L12 TaIr3 in Pm-3m by PET-MAD, in a cluster expansion on structures that the potential relaxed and DFT didn't (remark: or higher) -> disordering temperature from a cluster expansion fitted to a machine-learning potential 4000 K, T for full site disorder (MLIP-based CE) 4000 K
tetragonal La<sub>2</sub>ScBi<sub>3</sub>Te<sub>2</sub> in I4/mmm, pair: Bi Te by PET-MAD, in a cluster expansion on structures that the potential relaxed and DFT didn't -> disordering temperature from a cluster expansion fitted to a machine-learning potential 2462 K, fraction of antisite defects at 1000 K (ML potential cluster expansion) 13 %, ordering energy from an MLIP-based cluster expansion 124 meV per atom
tetragonal NbBeB in I4<sub>1</sub>md, pair: B Be by PET-MAD, in a cluster expansion on structures that the potential relaxed and DFT didn't -> disordering temperature from a cluster expansion fitted to a machine-learning potential 1454 K, T for full site disorder (MLIP-based CE) 1484 K, fraction of antisite defects at 1000 K (ML potential cluster expansion) 2.0 %, ordering energy from an MLIP-based cluster expansion 64 meV per atom